DFT results

HSE06 on r2SCAN+rVV10 geometries run on 6-layer stack of WS₂ in AbA BcB CaC AbA BcB AbA stacking, stacking listed bottom to top, anions in uppercase (remark: not checked against measurements) finished: calculated E_g = 1.57 eV
LDA run on layered hexagonal (held flat) GaN with Mg on 8.33% of the cation sites and Zr on 8.33% of the cation sites, clamped to the wurtzite phase's (0001) plane at -2% biaxial strain, one quasi-random Ga40Mg4Zr4N48 cell (remark: the same calculation in HSE06 missed its lab check) finished: calculated E_g (counting any defect levels) = 1.93 eV